Calculated properties

When the reaction O-H* + Ru(EtCp)(NC4H4) → O-Ru(NC4H4)* + EtCpH (Ru(EtCp)(NC4H4) = (ethylcyclopentadienyl)(pyrrolyl)ruthenium) on amorphous Ta2O5 with 4.7 OH per nm² (1.27 nm² cell, gas at 10 Pa) is calculated with transition-state theory on HSE06-D3(BJ)//r2SCAN+rVV10 (remark: r2SCAN+rVV10 missed its lab check on sticking probabilities; one patch of a glass that a learned potential made; the slab has a lower form), the log10(net TOF / s⁻¹) at 150 °C, without competing reactions is -20.3, the log10(net TOF / s⁻¹) at 250 °C, without competing reactions is -13.0, the log10(net TOF / s⁻¹) at 350 °C, without competing reactions is -8.1 and the log10(net TOF / s⁻¹) at 450 °C, without competing reactions is -5.1.
When the reaction Mo(cht)(CO)3 → C10H7MoO3* + H* (by C-H scission, on the surface's metal atoms; Mo(cht)(CO)3 = tricarbonyl(cycloheptatriene)molybdenum) at a full inhibitor layer of pyridine (bound by pyridine → C5H4N* + ½ H2; 4.5 per nm²), less one molecule per cell, on clean TiN(100) surface (1.78 nm² cell, gas at 10 Pa) is calculated with transition-state theory on optB88-vdW//r2SCAN+rVV10 (remark: not checked against measurements; a product has no bond to the surface, and might desorb; assumes that the H is carried off; its electronic state is in doubt; with estimated vibrations), the log10(net TOF / s⁻¹) at 150 °C, without competing reactions is -21.6, the log10(net TOF / s⁻¹) at 250 °C, without competing reactions is -18.1 and the log10(net TOF / s⁻¹) at 350 °C, without competing reactions is -15.7.